Compound & Symmetry & Method & Result \\
\hline
yttrium manganese gold carbide Y2MnAuC & P4/mmm & r²SCAN & Im ε_inter at ħω = 0.5 eV 45; Im ε_inter at ħω = 0.75 eV 27; Im ε_inter at ħω = 1 eV 22; Im ε_inter at ħω = 1.25 eV 17; Im ε_inter at ħω = 1.5 eV 15; Im ε_inter at ħω = 2 eV 13 \\
ytterbium oxide YbO & Fm-3m & r²SCAN & Im ε_inter at ħω = 0.5 eV 21; Im ε_inter at ħω = 0.75 eV 23; Im ε_inter at ħω = 1 eV 21; Im ε_inter at ħω = 1.25 eV 14; Im ε_inter at ħω = 1.5 eV 9.9; Im ε_inter at ħω = 2 eV 6.3 \\
anti-ThCr2Si2-type Er2BiO2 & I4/mmm & r²SCAN & Im ε_inter at ħω = 0.5 eV 14; Im ε_inter at ħω = 0.75 eV 2.8; Im ε_inter at ħω = 1 eV 1.1; Im ε_inter at ħω = 1.25 eV 0.50; Im ε_inter at ħω = 1.5 eV 0.26; Im ε_inter at ħω = 2 eV 0.16 \\
barium platinum gold germanide Ba2Pt4AuGe3 & P-4m2 & r²SCAN & Im ε_inter at ħω = 3 eV 9.9; Im ε_inter at ħω = 5 eV 6.3 \\
yttrium gold silicide Y5Au2Si2 & Cmce & r²SCAN & Im ε_inter at ħω = 3 eV 9.2; Im ε_inter at ħω = 5 eV 7.5 \\
yttrium molybdenum nitride Y3Mo2N6 & I4/mmm & r²SCAN & Im ε_inter at ħω = 0.5 eV 39; Im ε_inter at ħω = 0.75 eV 26; Im ε_inter at ħω = 1 eV 15; Im ε_inter at ħω = 1.25 eV 6.3; Im ε_inter at ħω = 1.5 eV 4.5; Im ε_inter at ħω = 2 eV 3.4 \\
gold indium germanide Au6InGe2 & C2/m & r²SCAN & Im ε_inter at ħω = 3 eV 8.5; Im ε_inter at ħω = 5 eV 4.8 \\
LaGaSnGe & Pmmm & r²SCAN & Im ε_inter at ħω = 3 eV 12; Im ε_inter at ħω = 5 eV 6.1 \\
LaIrGeO & P4/nmm & r²SCAN & Im ε_inter at ħω = 3 eV 9.1; Im ε_inter at ħω = 5 eV 5.4 \\
barium magnesium ruthenium oxide Ba2MgRuO6 & Fm-3m & r²SCAN & Im ε_inter at ħω = 0.5 eV 1.6; Im ε_inter at ħω = 0.75 eV 0.22; Im ε_inter at ħω = 1 eV 0.23; Im ε_inter at ħω = 1.25 eV 0.83; Im ε_inter at ħω = 1.5 eV 1.1; Im ε_inter at ħω = 2 eV 8.2 \\
CaY2Rh3 & P4/mmm & r²SCAN & Im ε_inter at ħω = 3 eV 8.2; Im ε_inter at ħω = 5 eV 9.7 \\
magnesium platinum silicide Mg8Pt2Si & Immm & r²SCAN & Im ε_inter at ħω = 3 eV 12; Im ε_inter at ħω = 5 eV 4.1 \\
francium phosphide Fr3P & P6_3/mmc & r²SCAN+rVV10 & Im ε_inter at ħω = 0.5 eV 2.4; Im ε_inter at ħω = 0.75 eV 5.3; Im ε_inter at ħω = 1 eV 6.4; Im ε_inter at ħω = 1.25 eV 5.6; Im ε_inter at ħω = 1.5 eV 4.1; Im ε_inter at ħω = 2 eV 4.4 \\
niobium antimonide Nb3Sb & Pm-3n & r²SCAN & Im ε_inter at ħω = 0.5 eV 92; Im ε_inter at ħω = 0.75 eV 57; Im ε_inter at ħω = 1 eV 42; Im ε_inter at ħω = 1.25 eV 39; Im ε_inter at ħω = 1.5 eV 40; Im ε_inter at ħω = 2 eV 27 \\
platinum rhodium telluride PtRh5Te8 & F-43m & r²SCAN & Im ε_inter at ħω = 3 eV 15; Im ε_inter at ħω = 5 eV 4.4 \\
palladium indium germanide Pd8InGe2 & Immm & r²SCAN & Im ε_inter at ħω = 0.5 eV 41; Im ε_inter at ħω = 0.75 eV 44; Im ε_inter at ħω = 1 eV 39; Im ε_inter at ħω = 1.25 eV 38; Im ε_inter at ħω = 1.5 eV 28; Im ε_inter at ħω = 2 eV 20 \\